Simulation summary

Crystal  Case  Theory  Remark  Fermi contact term of the ⁶⁹Ga nucleus [MHz]  ⁶⁹Ga hyperfine tensor eigenvalue closest to zero [MHz]  Principal value of A(⁶⁹Ga) with the second-largest magnitude [MHz]  ⁶⁹Ga hyperfine coupling A_zz (largest-magnitude principal value) [MHz]
non-crystalline In–Ga–Zn oxide with [In]:[Ga]:[Zn] = 1:3:2  Ga atom (neighbours O at 1.85, 1.86, 1.88 and 1.90 Å; nearest metal Zn at 2.83 Å; 4.6 Å from the defect) at an O vacancy (charge +1; the missing O was bonded to 1 In and 2 Ga; nearest metals In at 2.1 Å, Ga at 2.1 Å, Ga at 2.8 Å, Ga at 3.2 Å and Ga at 3.3 Å)  LAK on r²SCAN geometries  not checked against measurements; a learned potential made the glass; it may ionize in a larger cell; the isotropic part lacks core polarization; this form is never the stable one in HSE06  162  156  157  172